Simulation summary

1. adsorbed BCl3 on a fluorinated monoclinic ZrO2 (-111) surface carrying 18.0 F atoms per nm², coverage 0.75 per nm², intact: r2SCAN+rVV10 (remark: the surface is metastable, as it has a lower form; a bond of the surface opens) shortest adsorbate–surface Cl–Zr distance 2.67 Å, shortest adsorbate–surface B–F distance 1.40 Å, largest B-Cl bond length change, adsorbed minus free molecule 0.213 Å